1. vacuum-separated Hf$_{0.5}$Zr$_{0.5}$O$_{2}$ (001) slab containing 6 cation layers and constructed from the monoclinic structure (space group P21/c), layer-ordered Hf/Zr, (2×1) surface cell, no adsorbates, 2 Ga on Hf sites with 1 O vacancy per 53 Å² cell, dopants one cation layer below the surface on the face with the lower pre-doping vacuum level: r2SCAN on r2SCAN+rVV10 geometries (remark: the same calculation in r2SCAN+rVV10 missed its lab check; includes a lasting rearrangement of the host; the doped film is only metastable with the dopants in the middle) Ga segregation energy from the middle of the slab, negative values favourable -0.224 eV per Ga